Calculated properties

1. MgHgGePbP4 in I-4: DFT-PBEsol bulk modulus 63 GPa
2. ZnCd4SeS4 in P1, no. 1: Stillinger-Weber (force field) bulk modulus 64 GPa
3. Sr2SeBr2 in R-3m, no. 166: rVV10 bulk modulus 22 GPa
4. NaTaBr6 in C2/m, no. 12: PET-OMat-S+D3(BJ) (machine-learned potential) bulk modulus 12 GPa